DFT results

HSE06 with spin-orbit coupling predicts that In1 Li13 Nb14 O28 (P-3) has a SOC-induced band gap narrowing (HSE06) of 0.04 eV.

HSE06 with spin-orbit coupling gives As1 La4 P3 (Pm-3m) a SOC-induced band gap narrowing (HSE06) of 0.08 eV.